Simulation summary

Formula & Space group & System & Theory & DOS within ~0.4 eV of E$_{F}$ [states/eV per atom] & Spin polarization near the Fermi level [%] & Total magnetic moment per cell [μB] & Highest spin magnetic moment among all atomic sites [μB] \\
\hline
Ti$_{2}$CrCo & #225 & neutral antisite Cr on the Co sublattice, 32-atom cell & DFT (PBEsol) & 1.112 & 5.15 & 0.471 & 1.025 \\